Si: the Si(001) surface with 4 Cl and 2 Si added, structure 8227aa by PBEsol -> ΔE vs. initial structure -0.55 eV